Computed values

- Sc solute at the fcc Cu Σ5 (001) twist boundary, substituting for Cu, 1.56 solute atoms per nm²: PBEsol + Landauer transport (remark: the same calculation in r2SCAN missed its lab check on pure metals' clean boundaries; may not be converged) ΔRA relative to the clean boundary 0.151 fΩ m², specific resistance 0.312 fΩ m², mean electron reflectivity 25.7 %, area-normalized Landauer conductance 0.8245 ×10¹⁵ S/m²
- freestanding (101)-oriented ZrO<sub>2</sub> thin film 8 cation layers thick, cut from the ferroelectric orthorhombic Pca2_1 phase, polar axis c, with 1 × (O replaced by NH) on each face per 37 Å² cell: HSE06 on r2SCAN+rVV10 geometries (remark: not checked against measurements; it may have no barrier to the lower form; sensitive to the arrangement of H; only metastable) vacuum level of the positively polarized surface relative to the negatively polarized surface -1.70 eV